Calculated properties

According to HSE06 hybrid DFT, the F dopant at the O site of amorphous In-Ga-O with cation ratio In:Ga = 3:1 (n-type limit (E<sub>F</sub> at the CBM), chemical potentials set by ½F<sub>2</sub> and ½O<sub>2</sub>, original first shell of the O site: Ga at 1.95 Å, In at 2.14, 2.26 and 2.45 Å) (remark: a learned potential made the glass; not checked against measurements; one site in one model; includes a lasting rearrangement of the glass) has a formation energy in charge state +1 of -1.27 eV. According to HSE06 on r2SCAN geometries, an H atom (neighbours Zn at 1.54 Å (which has 3 O), In at 2.31 Å (6 O); nearest O at 2.47 and 2.55 Å) at an O vacancy with one H 4.1 Å away (charge 0; as H on metal; the missing O was bonded to 2 In and 1 Zn; the metals nearest to the vacant site are In at 1.8 Å, In at 1.9 Å, Zn at 2.2 Å, Zn at 2.5 Å and In at 3.5 Å) in low-density non-crystalline InGaZnO<sub>4</sub> (mass density 5.24 g/cm³) (remark: not checked against measurements; a learned potential made the glass; this form is never the stable one in HSE06) has a ¹H Fermi contact hyperfine coupling of 7.1 MHz, a principal ¹H hyperfine coupling constant of least magnitude of 6.3 MHz, an A<sub>mid</sub>(¹H) (hyperfine principal value of intermediate magnitude) of 6.6 MHz and a largest-magnitude principal value of the ¹H hyperfine tensor of 8.5 MHz. According to G0W0@ωB97X-D3(BJ)//ωB97X-D3(BJ), gaseous GaCl2(NHtBu) (name: (tert-butylamido)dichlorogallium) (remark: not checked against measurements) has an ionisation energy of occupied level 14, counted from the highest, degenerate levels grouped of 16.2 eV, an ionisation energy of occupied level 15, counted from the highest, degenerate levels grouped of 16.6 eV, an ionisation energy of occupied level 16, counted from the highest, degenerate levels grouped of 18.8 eV, an ionisation energy of occupied level 17, counted from the highest, degenerate levels grouped of 22.7 eV, an ionisation energy of occupied level 18, counted from the highest, degenerate levels grouped of 24.2 eV and an ionisation energy of occupied level 19, counted from the highest, degenerate levels grouped of 24.5 eV. At the HSE06 hybrid DFT level, the vacancy–N complex (v<sub>O</sub>–N<sub>O</sub>) in cubic Sc<sub>2</sub>O<sub>3</sub> in No. 206 (most stable geometry for each charge state) (remark: not checked against measurements) shows a hydrostatic strain-induced shift in formation energy for charge state q = -1 at ΔV/V = -1.5%, with E<sub>F</sub> at the valence band maximum of 53 meV, a hydrostatic strain-induced shift in formation energy for charge state q = -1 at ΔV/V = +1.5%, with E<sub>F</sub> at the valence band maximum of -58 meV, a formation energy relative to the unstrained crystal at -2% biaxial strain in the (001) plane, most stable orientation, defect charge -1, Fermi energy at the valence band edge of -25 meV, a formation energy relative to the unstrained crystal at +2% biaxial strain in the (001) plane, most stable orientation, defect charge -1, Fermi energy at the valence band edge of -211 meV, a formation enthalpy change of the defect in charge state -1 with uniaxial loading along [110] to -1% strain, preferred orientation, Fermi energy at the valence-band edge of -8 meV and a formation enthalpy change of the defect in charge state -1 with uniaxial loading along [110] to +1% strain, preferred orientation, Fermi energy at the valence-band edge of -47 meV.